Computed values

KSc$_{2}$F$_{7}$ (Cmmm, no. 65), fluorine vacancy defect ($\mathrm{v_{F}}$), Wyckoff 8q, x = 0.19, y = 0.14, z = 0.5 / r2SCAN with HSE06 band edges (remark: further charges may be stable) / (+/0) defect level above the top of the valence band 7.23 eV / donor ionization energy (+/0) 1.11 eV / acceptor ionization energy (0/-) 8.14 eV / (0/-) defect level below the bottom of the conduction band 0.21 eV
La$_{3}$CuO$_{2}$S$_{3}$ (Pnma, no. 62), cobalt substituting for copper ($\mathrm{Co_{Cu}}$) / HSE06 / (+/0) defect level above the top of the valence band 1.19 eV / donor ionization energy (+/0) 0.64 eV